Calculated properties

Crystal	Functional	Remark	σ of the lowest single-hop migration energy E_m of O2 over void-adjacent sites (q = 0) [eV]
an interstitial O2 molecule in amorphous In-Ga-Zn oxide (In:Ga:Zn = 3:2:1)	HISS	a learned potential made the glass; not checked against measurements; it may sooner change its charge at most sites; a lower hop is often missed; one hop doesn't show how mobile it is; the sites that gave a value needn't be typical	0.45